Calculated properties

Within DFT-HSE06, the Hf–S complex (HfSi–SO) in alpha-quartz SiO2 (charge +1, spin 1/2, about C1 symmetry, nucleus: O with 1 Si at 1.61 Å and 1 Hf at 1.89 Å, 2.9 Å from the atom with the most spin) is found to have a principal ¹⁷O hyperfine value (smallest in size) of -1.10 MHz, a principal ¹⁷O hyperfine value (middle in size) of -1.20 MHz, a principal ¹⁷O hyperfine value (largest in size) of -9.90 MHz and a core-polarization part of the isotropic ¹⁷O hyperfine coupling of 2.17 MHz.

The Li–N complex (LiMg–NO) in MgO (charge +3, spin 1/2, about Cs symmetry, nucleus: O with 1 N at 1.36 Å and 4 Mg at 2.13 to 2.41 Å, 1.36 Å from the atom with the most spin, mean of 2 alike) was studied in DFT-HSE06, where its principal ¹⁷O hyperfine value (smallest in size) equals 9.94 MHz, its principal ¹⁷O hyperfine value (middle in size) equals 12.4 MHz, its principal ¹⁷O hyperfine value (largest in size) equals -78.2 MHz and its core-polarization part of the isotropic ¹⁷O hyperfine coupling equals 22.5 MHz.

Within DFT-HSE06, the Ca–H complex (Ca_Al–H_i) in corundum (Al2O3) (charge +2, spin 1, about C1 symmetry, nucleus: O with 4 Al at 1.88 to 2.12 Å and 1 O at 2.14 Å, 7.11 Å from the atom with the most spin) is found to have a principal ¹⁷O hyperfine value (smallest in size) of 9.86 MHz, a principal ¹⁷O hyperfine value (middle in size) of 9.96 MHz, a principal ¹⁷O hyperfine value (largest in size) of -104 MHz and a core-polarization part of the isotropic ¹⁷O hyperfine coupling of 32.1 MHz.

The Zr–Cu complex (Zr_Hf–Cu_i) in monoclinic HfO2 (P21/c, No. 14) (charge +2, spin 1/2, about C1 symmetry, nucleus: O with 1 Cu at 1.90 Å and 3 Hf at 2.14 to 2.20 Å, 1.9 Å from the atom with the most spin, the higher in isotropic coupling's size of 2 such) was studied in DFT-HSE06, where its principal ¹⁷O hyperfine value (smallest in size) equals -16.0 MHz, its principal ¹⁷O hyperfine value (middle in size) equals -16.1 MHz, its principal ¹⁷O hyperfine value (largest in size) equals -65.9 MHz and its core-polarization part of the isotropic ¹⁷O hyperfine coupling equals 13.2 MHz.